Calculated properties

Task: estimate the PBEsol result for Ga5As4Sb in I-4, #82 (remark: doubtful: the gap is so narrow that the bands may be inverted).
Answer: harmonic mean of the directional hole effective masses 0.050 m0

Q: What does r2SCAN+SOC give for BaSr in P-3m1?
A: The ΔH_f is 0.03 eV/atom.

Q: What does PBEsol give for the point defect Pb_Cr in Zn2CrAl3O8 in R-3m, #166 (1 out of 4)?
A: The highest spin magnetic moment among all atomic sites is 2.495 μB.

Q: What does PET-OMat-S (machine-learned potential) give for zinc indium selenide (ZnIn2Se4) in P-42m, #111?
A: The C44 is 26.22 GPa, the isotropic Poisson ratio (VRH) is 0.274, the longitudinal sound speed in the polycrystalline material is 3.378 km s⁻¹, the aggregate shear-wave velocity V_S is 1.886 km s⁻¹ and the Debye characteristic temperature from elastic data is 205.0 K.

Task: estimate the HSE06 result for Co3Pd in I4/mmm, #139.
Answer: density of states N(E) averaged over approximately E_F ± 0.2 eV 0.400 states/eV per atom, spin polarization near E_F -53.15 % and highest spin magnetic moment among all atomic sites 2.175 μB

Q: What does sX-LDA give for Ba2SrIrO6 in C2/m?
A: The calculated band-gap energy is 1.43 eV.

Task: estimate the r2SCAN result for the (11-20) In4N3As surface in P3m1, #156 (t_film = 7.3 Å).
Answer: calculated band-gap energy 0.34 eV

Task: estimate the PBEsol result for the (101) Mn2FeAl3 surface in P4/mmm, #123 (t_film = 8.1 Å).
Answer: avg. NN distance r_NN 2.480 Å, film thickness (nucleus to nucleus) 7.292 Å and minimum interatomic distance 2.399 Å

Q: What does r2SCAN+D3(BJ) give for MgZn4Se4Te in Cm?
A: The volume is 24.1 Å^3/atom.

Task: estimate the vdW-DF3-opt1 result for the point defect Al_Zn (site 4 of 7) in CdZn7S8 in Pm, #6 (1 out of 14) (remark: doubtful: it includes the strain energy of another functional's geometry).
Answer: substitutional energy 0.83 eV

Task: estimate the HSE06 result for the (11-20) LuSF surface in R-3m, #166 (t_film = 7.8 Å).
Answer: avg. NN distance r_NN 2.363 Å, film thickness (nucleus to nucleus) 6.179 Å and minimum interatomic distance 2.137 Å

Task: estimate the PBEsol result for the point defect W_V in VCuAl in P4/nmm, #129 (1 out of 8).
Answer: density of states N(E) averaged over approximately E_F ± 0.4 eV 0.532 states/eV per atom

Q: What does PBEsol give for the (100) Mg2PtPd3 surface in Cmmm, #65 (t_film = 6.0 Å)?
A: The E_surf is 1.72 J m⁻².

Task: estimate the PBEsol result for the (010) MgVO3 surface in Cmcm, #63 (t_film = 10.1 Å).
Answer: highest spin magnetic moment among all atomic sites 0.782 μB

Task: estimate the PBEsol result for a (11-20)-oriented film of Mn2FeCo (approx. thickness 7 Å, Ni instead of the outermost Mn) (remark: doubtful).
Answer: avg. NN distance r_NN 2.363 Å, distance between the outermost atomic planes 6.149 Å and separation between a replacement atom and the closest atom in the rest of the thin film 2.369 Å

Task: estimate the WC result for the (110) surface of AgCu9 in Pmmm (8.3 Å film).
Answer: work function 4.73 eV

Q: What does r2SCAN give for a neutral Rh vacancy in BaCaRh2Ge2 in P4mm (24-atom cell)?
A: The density of states N(E) averaged over approximately E_F ± 0.4 eV is 0.551 states/eV per atom.

Q: What does PBEsol give for Ni4Cu2Ag in Amm2, #38?
A: The ΔH_f is 0.11 eV/atom.

Q: What does BEEF-vdW give for the (001) surface of CoPd2 in Immm (16.2 Å film)?
A: The density of states N(E) averaged over approximately E_F ± 0.2 eV is 1.135 states/eV per atom, the spin polarization near E_F is -75.21 % and the highest spin magnetic moment among all atomic sites is 2.114 μB.

Task: estimate the PBEsol result for a neutral W vacancy (site 1 of 2) in TiW2NbO8 in Pmmm (36-atom cell, from the pure elements) (remark: doubtful: the cell isn't fully relaxed).
Answer: ΔE_f 0.46 eV

Q: What does SevenNet-0 (machine-learned potential) give for Ga3PAsSb in Cmc21, #36?
A: The volume is 24.5 Å^3/atom.

Task: estimate the rev-vdW-DF2 result for the point defect Bi_Se in Cd2HgSeTe2 in Cmc21, #36 (1 out of 6) (remark: doubtful: it includes the strain energy of another functional's geometry).
Answer: substitutional energy 1.69 eV

Q: What does PET-OMAD-S (machine-learned potential) give for the point defect Be_Ru in ruthenium (Ru) (1 out of 36)?
A: The substitutional energy is 0.31 eV.

Q: What does HSE06 give for a (100)-oriented surface of cesium uranate (Cs2UO4) in I4/mmm, #139 (t_film = 10.9 Å)?
A: The calculated min. direct gap is 3.057 eV.

Q: What does PBEsol give for the (001) surface of Ag4TeO5 in I4/m (7.8 Å film)?
A: The electron affinity (EA) is 5.46 eV.

Task: estimate the HSE06 result for the (10-10) CaLa2Te3 surface in P-3m1, #164 (t_film = 3.9 Å).
Answer: density of states N(E) averaged over approximately E_F ± 0.2 eV 0.949 states/eV per atom

Task: estimate the r2SCAN result for the (0001) Au2AgZn4 surface in R-3m, #166 (t_film = 20.7 Å).
Answer: work function 4.17 eV

Q: What does LDA give for the neutral point defect V_Ga in Ga2S2Se in I41md, #109 (calculated in a cell of 40 atoms) (remark: doubtful)?
A: The calculated largest energy gap near the Fermi level is 1.466 eV.

Task: estimate the WC result for the (100) K2MgGeS4 surface in I-42m, #121 (t_film = 11.4 Å) (remark: doubtful: it includes the strain energy of another functional's geometry).
Answer: E_surf 0.34 J m⁻²

Q: What does r2SCAN give for the (001) BaCu2S2 surface in Pnma, #62 (t_film = 10.2 Å)?
A: The avg. NN distance r_NN is 2.423 Å, the film thickness (nucleus to nucleus) is 8.154 Å and the minimum interatomic distance is 2.209 Å.

Task: estimate the HSE06 result for HgZnTe2 in P2, #3.
Answer: calculated largest energy gap near the Fermi level 0.952 eV and calculated energy separation between the highest filled and lowest empty states 0.952 eV

Task: estimate the PBEsol result for a neutral P-on-Nb antisite (site 1 of 4) in Nb2AsP in P1 (24-atom cell).
Answer: calculated energy separation between the highest filled and lowest empty states 0.000 eV